ωB97M-V//ωB97X-D3(BJ) predicts that the gas-phase dissociative ionization e⁻ + SnMe2(OH)2 → SnMe(OH)2 + CH3⁺ + 2 e⁻ (remark: not checked against measurements) has a thermochemical reaction threshold ΔE(0 K) of 12.64 eV. PBEsol on r2SCAN geometries gives one Mg atom dissolved in the fluorosilicate dielectric (SiOF) with 7% F (mean over the most stable site of each cell) (remark: not checked against measurements; the glass is a bond-switching model) a (2+/0) transition level above the valence band of 3.29 eV. r2SCAN with HSE06 band edges gives a Si(F) center in trigonal yttrium oxide fluoride (remark: a charge may not be stable; the host's gap may be too narrow; the carriers probably lie mostly on the host's atoms) a (2−/3−) triple acceptor level above the valence band of 5.57 eV and a (2−/3−) triple acceptor level below the conduction band of 1.07 eV. r2SCAN gives a Co(B) center in cubic boron monoarsenide (N↑ − N↓ equivalent to 2 μB at q = 0 and 3 μB at q = -1) (remark: such barriers missed their lab check, and real ones can be far lower) a Marcus hole-capture barrier, q = -1 of 0.34 eV.